Simulation summary

1. La2MgZnN (space group P4/mmm), at 1.5 GPa: DFT-LDA near-Fermi-level density of states (DOS, window half-width ≈ 0.2 eV) 0.687 states/eV per atom
2. Mn2YSi2 (space group Fmmm, No. 69): HISS net spin moment 1.60 μ_B/atom
3. Al6CuIr2 (space group P-3m1, No. 164): DFT (r2SCAN) electron-phonon resistivity at 300 K 14.3 uOhm cm
4. AlZnSc2 (space group Pmma, No. 51): hybrid DFT (HSE06) near-Fermi-level density of states (DOS, window half-width ≈ 0.2 eV) 0.470 states/eV per atom
5. SrMg2S3 (space group P-3m1, No. 164): DFT (PBEsol) elastic stiffness constant C13 41.35 GPa, elastic stiffness constant C33 126.5 GPa, elastic stiffness constant C44 45.80 GPa, ν (Hill average) 0.247, longitudinal sound velocity v_l (polycrystalline) 6.210 km s⁻¹, transverse elastic wave velocity in the polycrystal 3.599 km s⁻¹
6. SnBa2Te3 (space group P-3m1, No. 164): rev-vdW-DF2 lowest q = 0 optical phonon frequency ν_opt (minus sign if imaginary) 38.45 cm⁻¹
7. In3AlSc2Se6 (space group Cm, No. 8): DFT (PBEsol) average volume per atom 23.9 Å³ per atom
8. SnZrS2Te2 (space group P3m1, No. 156), uniaxial strain ε = +0.75% along [11-20]: HISS near-Fermi-level density of states (DOS, window half-width ≈ 0.2 eV) 0.145 states/eV per atom
9. Zn2HgMg2Te5 (space group R3m, No. 160), pressure: 1 GPa: r²SCAN+SOC calculated smallest direct gap 0.865 eV
10. Hf3C2O (space group P-3m1, No. 164): SevenNet-0 (machine-learned potential) K_0 232 GPa
11. C54 titanium digermanide, under biaxial strain of +0.5% in the (001) plane: hybrid DFT (HSE06) near-Fermi-level density of states (DOS, window half-width ≈ 0.2 eV) 0.269 states/eV per atom, E_strained − E_unstrained 0.388 meV/atom, avg. in-plane stress (+ = tension) 0.948 GPa
12. Rh2SbAsSe2 (space group P2_1, No. 4): hybrid DFT (HSE06) ω_max(Γ) of the simulation cell 280.8 cm⁻¹, formation energy referenced to the P213 phases of RhSbSe and RhAsSe 27.27 meV/atom